Simulation summary

| formula | symmetry | case | theory | remark | eigenvalue of A(²⁹Si) closest to zero [MHz] | ²⁹Si hyperfine parameter A2 (principal values ordered by magnitude) [MHz] | largest-magnitude principal value of the ²⁹Si hyperfine tensor [MHz] |
|---|---|---|---|---|---|---|---|
| 4H-SiC | P63mc | Be on Si's site next to vanadium (V, which isn't a vacancy) on Si's site, 4H polytype, charge 0, spin 1/2, on the hexagonal site of Si and the quasi-cubic site of Si, about C1 symmetry, nucleus: Si with 4 C at 1.86 to 1.90 Å, 1.86 Å from the atom with the most spin, the highest in isotropic coupling's size of 3 such | HSE06 | the isotropic part lacks core polarization | 25.1 | 28.1 | 29.9 |